Calculated properties

formula & case & functional & remark & desorption energy of the etch product [eV] \\
\hline
(001) surface of SnF4 & reaction Sn(acac)3* + F* → Sn vacancy + SnF(acac)3(g) at a top Sn atom (originally bonded to 6 F), surface area of 1.65 nm² per cell & rev-vdW-DF2//r2SCAN+rVV10 & not checked against measurements; a state may be metastable; crowded by its periodic images & 3.21 \\